DFT results

Bi2In3Ca (C2/c) by r2SCAN -> density of states within about 0.4 eV of the Fermi level 0.348 states/eV per atom
CoSc5(100) surface (C2/m), slab thickness = 20.3 Å by HSEsol -> calculated band gap 0.00 eV
PbSnK4Se2Te2 (Pm) by PET-OMAD-S (machine-learned potential) -> shear modulus (Hill average) 8.53 GPa, Young's modulus (Hill average) 21.36 GPa, highest zone-centre vibration of the computed cell 215.4 cm⁻¹, energy of mixing from K2PbSeTe and K2SnSeTe in the P21/m structure -0.096 meV/atom, Poisson's ratio (Hill average) 0.253, longitudinal speed of sound in a polycrystal 2.609 km/s
Hf4FeZn3 (P4/mmm), neutral Hf vacancy (14-fold site), 32-atom cell by PBEsol (remark: doubtful) -> net spin moment of the cell 1.206 μB
Rh6ZrSc5(010) surface (Cmmm), slab thickness = 13.5 Å by HSE06 (remark: doubtful: it includes the strain energy of another functional's geometry) -> surface energy 1.70 J/m²
TaNbN2 (Imm2), (100) surface, 4.3 Å film by PBEsol -> mean distance to the nearest neighbour 2.073 Å, distance between the film's outermost nuclei 2.873 Å, shortest distance between two atoms 2.042 Å
ordered Sn0.5Ge0.5Se (P2_1/m), ultrathin sheet, 2 layers thick by r2SCAN -> electron affinity 3.51 eV
ordered Hf0.5Ti0.5Se2 (Imma), neutral F_{i}, periodic cell with 24 atoms by r2SCAN -> calculated gap between filled and empty levels 0.000 eV